{"formula": "ordered Mg0.375Zn0.625O", "sg": "R3m, rhombohedral", "case": "Ca(Mg) (site 3 of 3), 1 out of 9", "xc": "DFT (PBEsol)", "ΔE_sub [eV]": 0.0}
{"formula": "SrMnSb2", "sg": "P4/nmm, tetragonal", "case": "Cd(Sb) (8-fold site), 1 out of 16", "xc": "PET-OMat-S (machine-learned potential)", "remark": "not the ground state", "ΔE_sub [eV]": 0.5}
{"formula": "CdGe2O5", "sg": "P-1, triclinic", "case": "Au(Cd), 1 out of 4", "xc": "r2SCAN+rVV10", "remark": "doubtful: it includes the strain energy of another functional's geometry", "ΔE_sub [eV]": 4.1}
{"formula": "Ba2Ti5O9", "sg": "P4/mmm", "case": "La substituting for Ba, 1 in 4", "xc": "PET-OMAD-S (machine-learned potential)", "ΔE_sub [eV]": 1.2}
{"formula": "Y2CoNiB2N2", "sg": "P-4m2", "case": "Zn substituting for Co, 1 in 4", "xc": "MACE-MPA-0 (machine-learned potential)", "ΔE_sub [eV]": 1.1}
{"formula": "Zn2SiO4-II", "case": "H(O), 1 out of 16", "xc": "DFT (PBEsol)", "ΔE_sub [eV]": 5.6}
{"formula": "ordered AlTe0.5Se0.5", "sg": "P3m1, trigonal", "case": "Ge(Al) (site 2 of 4), 1 out of 16", "xc": "PET-OMat-S+D3(BJ) (machine-learned potential)", "ΔE_sub [eV]": 1.3}
{"formula": "CdSiN2", "sg": "Pna2_1, orthorhombic", "case": "C(N) (site 2 of 2), 1 out of 16", "xc": "DFT (PBEsol)", "ΔE_sub [eV]": 3.6}
{"formula": "Ga5PAs3Sb", "sg": "Cm, monoclinic", "case": "S(Sb), 1 out of 5", "xc": "r2SCAN+SOC", "remark": "doubtful: it includes the strain energy of another functional's geometry", "ΔE_sub [eV]": -0.3}
{"formula": "Ti2Sn3Se10", "sg": "P-1, triclinic", "case": "Ge(Sn) (site 2 of 2), 1 out of 6", "xc": "r2SCAN+D3(BJ)", "ΔE_sub [eV]": 0.8}
{"formula": "Cu3Au-type TiPt3", "case": "Mn(Pt), 1 out of 24", "xc": "hybrid DFT (HSE06)", "ΔE_sub [eV]": 0.6}
{"formula": "Al5P2As2Sb", "sg": "Cm, monoclinic", "case": "Ge(P) (site 1 of 2), 1 out of 10", "xc": "DFT (PBEsol)", "ΔE_sub [eV]": 1.9}